| Formula | Theory | Valence offset (film less substrate) [eV] | Conduction offset (film less substrate) [eV] |
|---|---|---|---|
| rhombohedral RbLuS2(0001)/hexagonal MoTe2(0001) stack | r²SCAN+rVV10 with HSE06 band edges | 0.746 | 2.77 |
| cubic AlSb(110)/chalcopyrite ZnSnSb2(110) stack | r²SCAN+rVV10 with HSE06 band edges | -0.582 | 0.610 |
| cubic ScNiSb(110)/monoclinic SrSiO3(11-1) stack | r²SCAN+rVV10 with HSE06 band edges | 4.71 | -1.39 |
| cubic Si(110)/cubic Cu3NbS4(110) stack, fit 2 | r²SCAN+rVV10 with HSE06 band edges | 1.16 | -0.302 |